DFT results

Compound	Space group	System	Functional	Remark	Result	experimental value
tetragonal V3B2	P4/mbm	-	SCAN	-	calculated VBM–CBM gap 0.00 eV	band gap 0 eV (metallic, no gap)
orthorhombic Ni2PtCoSi4	Amm2	Amm2 ordering, 60% unlike pairs	r2SCAN	-	cell volume per atom 12.0 Å³/atom	-
tetragonal YGe2	I4/mmm	-	HSE12s	doubtful: it includes the strain energy of another functional's geometry	total energy with respect to the AlB2 structure type 140.3 meV/atom	-
trigonal AlAu6La2	P-3m1	under uniaxial strain of +1.6% in the [0001] direction	MACE-MPA-0 (machine-learned potential)	-	cell volume per atom 22.3 Å³/atom	-
V7Ru	Im-3m	-	r2SCAN	-	cell volume per atom 13.2 Å³/atom	-
trigonal TiNb2Ba3O9	P-3m1	at 20 GPa	PBEsol	-	cell volume per atom 12.0 Å³/atom	-
Ba2SrCu3As3	R32	R32 order with 58% unlike pairs	PET-OMat-S (machine-learned potential)	-	energy relative to the R32 ordering with 67% unlike pairs -1.103 meV/atom	-
Ba2AlAgO4	P4/mmm	-	HSE06	-	mass density 6.271 g/cm³; mean nearest-neighbour (NN) spacing 2.164 Å; lattice constant a 3.900 Å; unit-cell edge length c 8.243 Å; avg. NN distance at the Al site (6 neighbors) 1.995 Å	-
TiAl3-type Pd3In	-	-	PBEsol	-	cell volume per atom 15.7 Å³/atom	-
orthorhombic Mo7Ti	Cmmm	ε_biax = -3% in the (100) plane	r2SCAN	-	maximum distance from Mo to its first-shell neighbors 2.714 Å; relative change in the (100) interplanar spacing 2.367 %	-
tetragonal NpLi4O5	I4/m	-	SevenNet-0 (machine-learned potential)	-	cell volume per atom 10.1 Å³/atom	-
tetragonal Pt7LuCa2P3	I-4m2	-	MACE-MPA-0 (machine-learned potential)	-	B0 135 GPa	-